Calculated properties

Crystal  Space group  measured  Theory  Result
Rb2Mn2C12O12·2H2O  P2_1/c  -  DFT-r2SCAN  D_calc 2.79 g/cm3; energy above the lowest-energy combination of other phases 119 meV/atom; cohesive energy Ec 5.48 eV atom⁻¹
Cu15Te8  P3m1  -  r2SCAN+rVV10  D_calc 7.65 g/cm3; energy above the lowest-energy combination of other phases 17 meV/atom; cohesive energy Ec 3.62 eV atom⁻¹; density of states at the Fermi level 0.20 per eV per atom
ThCuIn  F-43m  -  DFT-PBEsol  D_calc 9.55 g/cm3; energy above the lowest-energy combination of other phases 11 meV/atom; density of states at the Fermi level 0.13 per eV per atom
BiCu3Se4  I-42m  -  DFT-r2SCAN  D_calc 6.37 g/cm3; energy above the lowest-energy combination of other phases 38 meV/atom; cohesive energy Ec 3.24 eV atom⁻¹; density of states at the Fermi level 0.56 per eV per atom
cubic boron antimonide  -  -  DFT-r2SCAN  D_calc 6.09 g/cm3; energy above the lowest-energy combination of other phases 304 meV/atom; cohesive energy Ec 4.06 eV atom⁻¹
Ta3O2  P4/mmm  -  DFT-r2SCAN  D_calc 13.22 g/cm3; energy above the lowest-energy combination of other phases 269 meV/atom; cohesive energy Ec 7.35 eV atom⁻¹; density of states at the Fermi level 0.52 per eV per atom
Pb3GeO5  P2_1  -  DFT-r2SCAN  D_calc 8.25 g/cm3; energy above the lowest-energy combination of other phases -3 meV/atom; cohesive energy Ec 4.39 eV atom⁻¹
Cu2CdSnSe3S  Cm  -  DFT-r2SCAN  D_calc 5.51 g/cm3; energy above the lowest-energy combination of other phases 14 meV/atom; cohesive energy Ec 3.30 eV atom⁻¹
CuPdS2  Pmna  -  DFT-r2SCAN  D_calc 5.30 g/cm3; energy above the lowest-energy combination of other phases 35 meV/atom; cohesive energy Ec 3.81 eV atom⁻¹; density of states at the Fermi level 0.29 per eV per atom
Sn2OF5  C2/m  -  r2SCAN+rVV10  D_calc 5.16 g/cm3; energy above the lowest-energy combination of other phases -13 meV/atom; cohesive energy Ec 4.31 eV atom⁻¹
Sc2Ti3Ge4  P2_1/c  -  DFT-r2SCAN  D_calc 5.59 g/cm3; energy above the lowest-energy combination of other phases -47 meV/atom; cohesive energy Ec 5.04 eV atom⁻¹; density of states at the Fermi level 0.64 per eV per atom
Tb3GaS2  C2/m  -  DFT-HSE06  D_calc 7.40 g/cm3; energy above the lowest-energy combination of other phases 61 meV/atom
AgTi6S12  P-31m  -  r2SCAN+rVV10  D_calc 3.55 g/cm3; cohesive energy Ec 5.09 eV atom⁻¹; density of states at the Fermi level 0.337 per eV per atom
SbTe2F6  P-1  -  r2SCAN+rVV10  D_calc 4.78 g/cm3; energy above the lowest-energy combination of other phases 62 meV/atom; cohesive energy Ec 3.46 eV atom⁻¹
Y3ScO6  R-3  -  r2SCAN+rVV10  D_calc 4.84 g/cm3; energy above the lowest-energy combination of other phases -5 meV/atom; cohesive energy Ec 7.36 eV atom⁻¹
CdAl5  P6/mmm  -  r2SCAN+rVV10  D_calc 3.63 g/cm3; cohesive energy Ec 3.09 eV atom⁻¹; density of states at the Fermi level 0.395 per eV per atom
SrCa2O3  Immm  -  DFT-r2SCAN  D_calc 4.00 g/cm3; energy above the lowest-energy combination of other phases 30 meV/atom; cohesive energy Ec 5.52 eV atom⁻¹
ScPtAl5  P4/mmm  -  DFT-r2SCAN  D_calc 5.18 g/cm3; energy above the lowest-energy combination of other phases 37 meV/atom; cohesive energy Ec 4.63 eV atom⁻¹; density of states at the Fermi level 0.29 per eV per atom
TiW15Rh48  Fmm2  -  DFT-r2SCAN  D_calc 14.32 g/cm3; energy above the lowest-energy combination of other phases -4 meV/atom; cohesive energy Ec 6.33 eV atom⁻¹; density of states at the Fermi level 0.72 per eV per atom
Ti4GeSb2  I4/mcm  -  DFT-r2SCAN  D_calc 6.33 g/cm3; energy above the lowest-energy combination of other phases 39 meV/atom; cohesive energy Ec 4.57 eV atom⁻¹; density of states at the Fermi level 0.77 per eV per atom
Ba2BiNbO6  R-3  -  DFT-r2SCAN  D_calc 7.07 g/cm3; cohesive energy Ec 5.66 eV atom⁻¹
Ag2HgGeSeS3  Pmn2_1  -  r2SCAN+rVV10  D_calc 5.90 g/cm3; energy above the lowest-energy combination of other phases 19 meV/atom; cohesive energy Ec 3.15 eV atom⁻¹
Fe13Co2  C2/m  -  DFT-r2SCAN  D_calc 8.07 g/cm3; energy above the lowest-energy combination of other phases 7 meV/atom; cohesive energy Ec 4.74 eV atom⁻¹; density of states at the Fermi level 0.67 per eV per atom
stannous sulfate  P-1  SnSO4 (Pnma): density 4.15 g/cm³  r2SCAN+rVV10  D_calc 4.24 g/cm3; energy above the lowest-energy combination of other phases 72 meV/atom; cohesive energy Ec 4.49 eV atom⁻¹